Computed values

At the r²SCAN level, Al₃GaAs₄ (P3m1) shows a lattice thermal conductivity κa at 300 K from r2SCAN BTE calculations of 53.19 W/mK, a κL along b at 300 K (r2SCAN, phonon BTE) of 53.19 W/mK, a c-axis phonon thermal conductivity κph at T = 300 K (Boltzmann transport equation, r²SCAN meta-GGA) of 35.69 W/mK, a thermal-conductivity-weighted median phonon mean free path at 300 K from r2SCAN BTE calculations of 236.2 nm, a lattice contribution to the thermal conductivity at 300 K (directional average, single isotope per element, r2SCAN + BTE) of 47.84 W/mK and a 4-phonon to total scattering rate ratio for heat-carrying modes (phonon BTE, r2SCAN, 300 K) of 11.0 %.
According to r2SCAN+rVV10, Mo₂SiSe₂S₄ (C2/m) has a lattice thermal conductivity κa at 300 K from r2SCAN BTE calculations of 2.28 W/mK, a κL along b at 300 K (r2SCAN, phonon BTE) of 50.38 W/mK, a c-axis phonon thermal conductivity κph at T = 300 K (Boltzmann transport equation, r²SCAN meta-GGA) of 42.68 W/mK, a thermal-conductivity-weighted median phonon mean free path at 300 K from r2SCAN BTE calculations of 101.5 nm, a lattice contribution to the thermal conductivity at 300 K (directional average, single isotope per element, r2SCAN + BTE) of 34.36 W/mK and a 4-phonon to total scattering rate ratio for heat-carrying modes (phonon BTE, r2SCAN, 300 K) of 2.0 %.
According to r²SCAN, Be₂MgS₃ (Cc) has a lattice thermal conductivity κa at 300 K from r2SCAN BTE calculations of 22.37 W/mK, a κL along b at 300 K (r2SCAN, phonon BTE) of 22.10 W/mK, a c-axis phonon thermal conductivity κph at T = 300 K (Boltzmann transport equation, r²SCAN meta-GGA) of 22.26 W/mK, a thermal-conductivity-weighted median phonon mean free path at 300 K from r2SCAN BTE calculations of 120.2 nm, a lattice contribution to the thermal conductivity at 300 K (directional average, single isotope per element, r2SCAN + BTE) of 22.73 W/mK and a 4-phonon to total scattering rate ratio for heat-carrying modes (phonon BTE, r2SCAN, 300 K) of 4.1 %.
According to r2SCAN+rVV10, BeCu₂GeTe₄ (I4̄) has a lattice thermal conductivity κa at 300 K from r2SCAN BTE calculations of 12.92 W/mK, a κL along b at 300 K (r2SCAN, phonon BTE) of 12.92 W/mK, a c-axis phonon thermal conductivity κph at T = 300 K (Boltzmann transport equation, r²SCAN meta-GGA) of 11.86 W/mK, a thermal-conductivity-weighted median phonon mean free path at 300 K from r2SCAN BTE calculations of 169.0 nm, a lattice contribution to the thermal conductivity at 300 K (directional average, single isotope per element, r2SCAN + BTE) of 12.96 W/mK and a 4-phonon to total scattering rate ratio for heat-carrying modes (phonon BTE, r2SCAN, 300 K) of 13.7 %.
According to r²SCAN, Al₃GaN₄ (Cm) has a lattice thermal conductivity κa at 300 K from r2SCAN BTE calculations of 126.48 W/mK, a κL along b at 300 K (r2SCAN, phonon BTE) of 173.15 W/mK, a c-axis phonon thermal conductivity κph at T = 300 K (Boltzmann transport equation, r²SCAN meta-GGA) of 140.45 W/mK, a thermal-conductivity-weighted median phonon mean free path at 300 K from r2SCAN BTE calculations of 569.5 nm, a lattice contribution to the thermal conductivity at 300 K (directional average, single isotope per element, r2SCAN + BTE) of 150.92 W/mK and a 4-phonon to total scattering rate ratio for heat-carrying modes (phonon BTE, r2SCAN, 300 K) of 1.9 %.
At the r²SCAN level, BiSnRb (I4̄2d) shows a lattice thermal conductivity κa at 300 K from r2SCAN BTE calculations of 0.29 W/mK, a κL along b at 300 K (r2SCAN, phonon BTE) of 0.29 W/mK, a c-axis phonon thermal conductivity κph at T = 300 K (Boltzmann transport equation, r²SCAN meta-GGA) of 0.28 W/mK, a thermal-conductivity-weighted median phonon mean free path at 300 K from r2SCAN BTE calculations of 22.0 nm, a lattice contribution to the thermal conductivity at 300 K (directional average, single isotope per element, r2SCAN + BTE) of 0.29 W/mK and a 4-phonon to total scattering rate ratio for heat-carrying modes (phonon BTE, r2SCAN, 300 K) of 10.9 %.
At the r2SCAN+rVV10 level, AuAgAs₂Te₂ (P2₁) (remark: without scattering by electrons) shows a lattice thermal conductivity κa at 300 K from r2SCAN BTE calculations of 1.60 W/mK, a κL along b at 300 K (r2SCAN, phonon BTE) of 1.86 W/mK, a c-axis phonon thermal conductivity κph at T = 300 K (Boltzmann transport equation, r²SCAN meta-GGA) of 0.34 W/mK, a lattice contribution to the thermal conductivity at 300 K (directional average, single isotope per element, r2SCAN + BTE) of 1.27 W/mK and a κL along the highest-κ direction at 300 K (r2SCAN, BTE) of 1.86 W/mK.
At the r²SCAN level, ZnSb₂ (C2/c) (remark: without scattering by electrons) shows a lattice thermal conductivity κa at 300 K from r2SCAN BTE calculations of 9.64 W/mK, a κL along b at 300 K (r2SCAN, phonon BTE) of 9.17 W/mK, a c-axis phonon thermal conductivity κph at T = 300 K (Boltzmann transport equation, r²SCAN meta-GGA) of 8.57 W/mK, a lattice contribution to the thermal conductivity at 300 K (directional average, single isotope per element, r2SCAN + BTE) of 9.24 W/mK and a κL along the highest-κ direction at 300 K (r2SCAN, BTE) of 9.66 W/mK.
At the r²SCAN level, zinc cobaltite (ZnCo₂O₄) (P4₁22) (remark: without scattering by spins) shows a lattice thermal conductivity κa at 300 K from r2SCAN BTE calculations of 15.02 W/mK, a κL along b at 300 K (r2SCAN, phonon BTE) of 15.02 W/mK, a c-axis phonon thermal conductivity κph at T = 300 K (Boltzmann transport equation, r²SCAN meta-GGA) of 16.33 W/mK, a lattice contribution to the thermal conductivity at 300 K (directional average, single isotope per element, r2SCAN + BTE) of 15.63 W/mK and a κL along the highest-κ direction at 300 K (r2SCAN, BTE) of 16.33 W/mK.
At the r²SCAN level, In₂CdGeN₄ (Pc) shows a lattice thermal conductivity κa at 300 K from r2SCAN BTE calculations of 28.00 W/mK, a κL along b at 300 K (r2SCAN, phonon BTE) of 26.57 W/mK, a c-axis phonon thermal conductivity κph at T = 300 K (Boltzmann transport equation, r²SCAN meta-GGA) of 32.79 W/mK, a thermal-conductivity-weighted median phonon mean free path at 300 K from r2SCAN BTE calculations of 259.2 nm, a lattice contribution to the thermal conductivity at 300 K (directional average, single isotope per element, r2SCAN + BTE) of 30.32 W/mK and a 4-phonon to total scattering rate ratio for heat-carrying modes (phonon BTE, r2SCAN, 300 K) of 5.0 %.
At the r2SCAN+rVV10 level, disilicon tritelluride (Si₂Te₃) (C2/c) shows a lattice thermal conductivity κa at 300 K from r2SCAN BTE calculations of 0.65 W/mK, a κL along b at 300 K (r2SCAN, phonon BTE) of 0.73 W/mK, a c-axis phonon thermal conductivity κph at T = 300 K (Boltzmann transport equation, r²SCAN meta-GGA) of 6.48 W/mK, a thermal-conductivity-weighted median phonon mean free path at 300 K from r2SCAN BTE calculations of 44.8 nm, a lattice contribution to the thermal conductivity at 300 K (directional average, single isotope per element, r2SCAN + BTE) of 2.70 W/mK and a 4-phonon to total scattering rate ratio for heat-carrying modes (phonon BTE, r2SCAN, 300 K) of 16.0 %.
According to r²SCAN, Cs2Sr2SbAsO6 (P-3) has a lattice thermal conductivity κa at 300 K from r2SCAN BTE calculations of 1.61 W/mK, a κL along b at 300 K (r2SCAN, phonon BTE) of 1.61 W/mK, a c-axis phonon thermal conductivity κph at T = 300 K (Boltzmann transport equation, r²SCAN meta-GGA) of 0.46 W/mK, a thermal-conductivity-weighted median phonon mean free path at 300 K from r2SCAN BTE calculations of 18.9 nm, a lattice contribution to the thermal conductivity at 300 K (directional average, single isotope per element, r2SCAN + BTE) of 1.23 W/mK and a 4-phonon to total scattering rate ratio for heat-carrying modes (phonon BTE, r2SCAN, 300 K) of 11.1 %.
At the r2SCAN+rVV10 level, chalcopyrite ZnGeSb₂ (I4̄2d) shows a lattice thermal conductivity κa at 300 K from r2SCAN BTE calculations of 16.93 W/mK, a κL along b at 300 K (r2SCAN, phonon BTE) of 16.93 W/mK, a c-axis phonon thermal conductivity κph at T = 300 K (Boltzmann transport equation, r²SCAN meta-GGA) of 16.29 W/mK, a thermal-conductivity-weighted median phonon mean free path at 300 K from r2SCAN BTE calculations of 235.9 nm, a lattice contribution to the thermal conductivity at 300 K (directional average, single isotope per element, r2SCAN + BTE) of 17.13 W/mK and a 4-phonon to total scattering rate ratio for heat-carrying modes (phonon BTE, r2SCAN, 300 K) of 14.3 %.
According to r²SCAN, marcasite-type osmium diantimonide has a lattice thermal conductivity κa at 300 K from r2SCAN BTE calculations of 25.03 W/mK, a κL along b at 300 K (r2SCAN, phonon BTE) of 26.89 W/mK, a c-axis phonon thermal conductivity κph at T = 300 K (Boltzmann transport equation, r²SCAN meta-GGA) of 24.55 W/mK, a thermal-conductivity-weighted median phonon mean free path at 300 K from r2SCAN BTE calculations of 62.7 nm, a lattice contribution to the thermal conductivity at 300 K (directional average, single isotope per element, r2SCAN + BTE) of 26.38 W/mK and a 4ph share of heat-carrying phonon scattering at T = 300 K in r2SCAN of 6 %.
According to r²SCAN, Na₃HTe (P6₃/mmc) has a lattice thermal conductivity κa at 300 K from r2SCAN BTE calculations of 1.05 W/mK, a κL along b at 300 K (r2SCAN, phonon BTE) of 1.05 W/mK, a c-axis phonon thermal conductivity κph at T = 300 K (Boltzmann transport equation, r²SCAN meta-GGA) of 1.66 W/mK, a thermal-conductivity-weighted median phonon mean free path at 300 K from r2SCAN BTE calculations of 4.3 nm, a lattice contribution to the thermal conductivity at 300 K (directional average, single isotope per element, r2SCAN + BTE) of 1.26 W/mK and a 4-phonon to total scattering rate ratio for heat-carrying modes (phonon BTE, r2SCAN, 300 K) of 14.0 %.
At the r²SCAN level, AlMnSi (I4mm) shows a lattice thermal conductivity κa at 300 K from r2SCAN BTE calculations of 37.36 W/mK, a κL along b at 300 K (r2SCAN, phonon BTE) of 37.36 W/mK, a c-axis phonon thermal conductivity κph at T = 300 K (Boltzmann transport equation, r²SCAN meta-GGA) of 32.18 W/mK, a thermal-conductivity-weighted median phonon mean free path at 300 K from r2SCAN BTE calculations of 29.3 nm, a lattice contribution to the thermal conductivity at 300 K (directional average, single isotope per element, r2SCAN + BTE) of 36.08 W/mK and a 4-phonon to total scattering rate ratio for heat-carrying modes (phonon BTE, r2SCAN, 300 K) of 5.3 %.